First-principles data

CuSnBiTe3 (P21/m), (110) surface, 7.7 Å film; PBEsol; conduction band minimum below the vacuum level: 4.00 eV
orthorhombic Hf<sub>2</sub>WIrO<sub>8</sub> (Cmmm), neutral O monovacancy (V<sub>O</sub>) (next to 2 Hf and 1 Ir), 24-atom supercell, referenced to the pure elements; r²SCAN+D3(BJ)-ATM; formation enthalpy: 4.74 eV
(100) tetragonal NiCu<sub>2</sub>Al surface (I4/mmm), 5.3-Å-thick slab; r2SCAN; average nearest-neighbor distance ⟨d<sub>NN</sub>⟩: 2.451 Å; z<sub>max</sub> − z<sub>min</sub> of the slab's atomic positions: 3.477 Å; shortest interatomic distance: 2.404 Å
SrCo2Ga2 (P4/nmm), (100) surface, 8.3 Å film; PBEsol+DMFT; long-time d-shell moment in the paramagnet (maximum over sites): 0.675 μB; max. instantaneous d moment: 1.528 μB; mass enhancement factor: 1.867
Ti<sub>2</sub>Nb<sub>3</sub>Ru<sub>5</sub>, film with its surfaces parallel to the (100) planes, approximately 13 Å thick, {211} in cubic notation, with aluminum replacing the outermost ruthenium; HISS; computed energy gap: 0.00 eV
tetragonal CsHBr<sub>2</sub> (I4/mcm); PBEsol; heat of formation: -1.20 eV atom⁻¹
(100) tetragonal AgBGeO<sub>4</sub> surface (I-4), 12.1-Å-thick slab; LAK; E<sub>vac</sub> − E<sub>VBM</sub>: 5.49 eV
rhombohedral InGaZnO<sub>4</sub> (R3m), Fe at the Zn position (Fe<sub>Zn</sub>), sublattice concentration 1/4; r2SCAN (remark: doubtful: the run may have ended in a false, metastable or unconverged electronic or spin state); average of the 4 shortest interatomic distances from the doping site: 1.974 Å
(001) orthorhombic SrIn<sub>2</sub>Bi surface (Pmmn), 15.2-Å-thick slab; r2SCAN; average nearest-neighbor distance ⟨d<sub>NN</sub>⟩: 3.176 Å; z<sub>max</sub> − z<sub>min</sub> of the slab's atomic positions: 13.52 Å; shortest interatomic distance: 2.903 Å
monoclinic Au<sub>2</sub>GeO<sub>3</sub> (Cc); LDA (remark: doubtful: it relaxed to a cell whose proportions differ from the given one's by over 8%); heat of formation: -0.72 eV atom⁻¹
cubic Au (Im-3m), Zn on a lattice site (Zn<sub>Au</sub>), sublattice concentration 1/54; r2SCAN (remark: doubtful); density of states N(E) averaged over approximately E<sub>F</sub> ± 0.4 eV: 0.297 states/eV per atom
stannite-type Cu<sub>2</sub>ZnSiSe<sub>4</sub>, In at the Zn position (In<sub>Zn</sub>), sublattice concentration 1/4; CAM-B3LYP; computed width of the largest electronic gap close to E<sub>F</sub>: 1.533 eV; computed E<sub>LUMO</sub> − E<sub>HOMO</sub>: 0.000 eV [expt.: undoped Cu2ZnSiSe4 (wurtz-stannite, Pmn21): band gap = 2.2 eV (indirect, E parallel to c, extrapolated to 0 K)]
orthorhombic TiHf<sub>2</sub>NbO<sub>8</sub> (Cmmm), neutral Li at an interstitial site (Li<sub>i</sub>), 24-atom supercell, referenced to the pure elements; HSE06 (remark: doubtful: it includes the strain energy of another functional's geometry); formation enthalpy: 0.19 eV
ZrTe3, neutral Zr-on-Te antisite (next to 4 Zr) in a sheet, 32-atom cell; EV93 (remark: doubtful); work function φ: 4.52 eV
ZrNi6Pt2 (Immm); PBEsol; heat of formation: -0.27 eV atom⁻¹
hexagonal Cr<sub>4</sub>ZnC<sub>2</sub>P (P-6m2), Al at the Zn position (Al<sub>Zn</sub>), sublattice concentration 1/4; PBEsol+DMFT; long-time d-shell moment in the paramagnet (maximum over sites): 0.622 μB; max. instantaneous d moment: 2.103 μB